First-principles data

Q: What does DFT (r2SCAN) give for TiNi8Ga3 (space group Pmma)?
A: The shear modulus is 84 GPa and the Young's modulus is 221 GPa.